Hg5Te6Zn in I222 was studied in PBEsol (remark: doubtful: the cell and its end members may not have kept one structure), where its energy relative to the composition-weighted average of ZnTe and HgTe in their P6422 forms equals 1.728 meV/atom.
Within r2SCAN, ZnHg2Te3 in I212121 (remark: doubtful: the cell and its end members may not have kept one structure) is found to have an energy relative to the composition-weighted average of ZnTe and HgTe in their P6422 forms of 10.12 meV/atom.